With PBEsol at r2SCAN's lattice, we obtain for a N–vacancy defect pair (N_O–V_In) in bixbyite In₂O₃ in Ia-3 (charge 0, C1 symmetry) a bond length N-O (at the defect) of 1.236 Å.